| Compound | System | Theory | Remark | Result |
|---|---|---|---|---|
| clean Ag(111) | recoil ejection of Ag from the surface, recoil atom: outermost Ag, Ag–Ag bonds to surface: 9, direction: outward normal, recoil energy: 3.86 eV, cell area: 0.86 nm², temperature: 0 K, trajectories: 1 | r2SCAN molecular dynamics | - | local moment μ_Ag (within atomic spheres, t = 190.77 fs) 0.00 μ_B; local moment μ_Ag (within atomic spheres, t = 244.77 fs) 0.29 μ_B |
| vacuum-separated ZrO2 (011) slab containing 8 cation planes and constructed from the non-centrosymmetric orthorhombic structure (space group Pca2_1) | polar along c, each face carrying 2 H2O per 38 Å² cell, with 1 H⁺ fewer on the positive face and 1 more on the negative face | r2SCAN+rVV10 | not checked against measurements | effective coordination number (ECoN) of cation layer 1 from the positive polar face 5.6; effective coordination number (ECoN) of cation layer 2 from the positive polar face 6.8; effective coordination number (ECoN) of cation layer 3 from the positive polar face 6.7; effective coordination number (ECoN) of cation layer 4 from the positive polar face 6.7; effective coordination number (ECoN) of cation layer 5 from the positive polar face 6.7; effective coordination number (ECoN) of cation layer 6 from the positive polar face 6.7 |
| the gas-phase reaction SeMe2 + H2O → SeMe(OH) + CH4 | - | ωB97M(2)//PBE0-D3(BJ) | not checked against measurements | ΔH_rxn at 298 K 47.5 kJ mol⁻¹ |
| gaseous MoOFCl | name: chlorofluorooxomolybdenum | ωB97M-V//ωB97X-D3(BJ) | - | ground-state multiplicity 3 |
| NEt3 adsorbed on W(110), with half a layer of O in threefold hollows (2×1) | molecular adsorption, coverage 0.88 nm⁻² | rev-vdW-DF2 | not checked against measurements | adsorption energy, negative when adsorption is favourable -0.77 eV |
| removal of one fluorine atom from an isolated SF3Cl molecule to leave SF2Cl | - | PBE0-D3(BJ)//ωB97X-D3(BJ) | not checked against measurements | bond cleavage energy at 0 K 3.59 eV |
| gadolinium–scandium co-doped tetragonal ZrO2 (P42/nmc), on 6.25% and 6.25% of cation sites respectively, with 3.12% of O sites vacant as compensation | fully relaxed Zr28Gd2Sc2O62 supercell, one special quasi-random structure | r2SCAN meta-GGA | not checked against measurements; the tetragonal cell has distorted in this method; 4f levels left out | calculated bandgap (counting any defect levels) 4.4 eV |
| gaseous Ta(SH)3 | name: tris(sulfanyl)tantalum | ωB97M-V//ωB97X-D3(BJ) | not checked against measurements | vertical electron detachment energy of the rearranged anion 2.21 eV |
| MoOCl4 adsorbed on bare Co(0001) | coverage 1.19 per nm², reacted: split into MoOCl2 (on Co) and 2 × Cl (on Co), 2 Mo-Cl bonds opened | vdW-DF2 | the same calculation in r2SCAN+rVV10 missed its lab check; other products may be lower | E_ads for reactive adsorption from the gas phase (negative if exothermic) -2.91 eV |
| amorphous InGaZnO4 | In atom (neighbours O at 2.13, 2.13, 2.18, 2.21 and 2.21 Å; H at 2.44 Å; nearest metal Zn at 3.13 Å; 1.96 Å from the defect) at an O vacancy holding one H (charge 0; as H on metal; the missing O was bonded to 3 In and 1 Ga; nearest metals Ga at 1.7 Å, In at 2.0 Å, In at 2.3 Å, In at 2.5 Å and Ga at 3.4 Å) | HSE06 on r2SCAN geometries | not checked against measurements; a learned potential made the glass; this method's Ga and In couplings were 30 to 70% too small in two measured radicals; the isotropic part lacks core polarization; this form is never the stable one in HSE06 | a_iso(¹¹⁵In) 268 MHz; smallest-magnitude eigenvalue of the In-115 hyperfine matrix 262 MHz; intermediate-magnitude principal value of the ¹¹⁵In hyperfine tensor 263 MHz; ¹¹⁵In A-tensor principal value (largest by absolute value) 279 MHz |
| clean RuAl(110) surface | O atom (bonded to C and Ti, and to Ru of the surface) of intact adsorbed Ti(OMe)4, adsorbed at an areal density of 1.00/nm² | r2SCAN ΔSCF on r2SCAN+rVV10 geometries | not checked against measurements | core-level O 1s binding-energy shift (relative to O bonded to C and Ti in gaseous Ti(OMe)4, after adding the adsorbate-free surface's work function) -1.04 eV; initial-state part of the O 1s shift (relative to O bonded to C and Ti in gaseous Ti(OMe)4, after adding the adsorbate-free surface's work function) 1.39 eV; final-state (screening) part of the O 1s shift (relative to O bonded to C and Ti in gaseous Ti(OMe)4, after adding the adsorbate-free surface's work function) -2.43 eV |
| gas-phase formation of Si(CH3)3(OCHO) and CH4 from Si(CH3)4 and HCOOH by protonolysis | - | ωB97X-D3(BJ) | - | reacting Si-C bond length in reactant 1 1.88 Å; BO_Mayer(Si–C) of the reacting bond in reactant 1 1.12; Hirshfeld charge of Si in the first reactant 0.39 e; H–O interatomic distance for the bond undergoing reaction in the second reactant 0.97 Å; H–O Mayer bond order in the second reactant (reacting bond) 0.95 |
| gaseous HfF4(NMe3)⁺ | doublet, in loosely held pieces, cation of: tetrafluoro(trimethylamine)hafnium | ωB97X-D3(BJ) | - | shortest hafnium–fluorine distance 1.889 Å; Hf–N interatomic distance 4.289 Å |
| a-TiO2 (4.1 OH/nm²) | reaction O-H* + Hf(NMe2)4 → O-Hf(NMe2)3* + HNMe2 (Hf(NMe2)4 = tetrakis(dimethylamido)hafnium), at a gas pressure of 10 Pa, in a 1.46 nm² simulation cell | transition-state theory on HSE06-D3(BJ)//r2SCAN+rVV10 | not checked against measurements; one patch of a glass that a learned potential made | activation energy from the local Arrhenius slope for gaseous product desorption at 250 °C 1.25 eV; log10 of the desorption rate constant of the gaseous product in s⁻¹ at 250 °C 6.0 |
| cadmoselite (CdSe) | point defect Mo_i | DD-RSH-CAM | a lower state may be missing; this method missed its lab check on levels | 300 K emission peak width (FWHM) for capture of a CBM electron by the +3 charge state 0.42 eV |
| Si0.5Ge0.5(100)-(2×1), with one H on each dimer atom | etch step H(g) → H (on the site's own Si), with the surface's Ge-Si (the named bond) parted (the first reaction of H• near the Si-Ge back bond of (*Ge)2SiH2; once the site has reacted with 1 H2), at a site where one Si atom starts bonded to H at 1.49, H at 1.49, Ge at 2.38, Ge at 2.38 Å, 1.22 nm² cell | HSE06-D3(BJ)//r2SCAN+rVV10 with a ωB97M-V cluster correction | not checked against measurements; one random arrangement of the alloy | product energy with respect to the separated reactants -1.28 eV |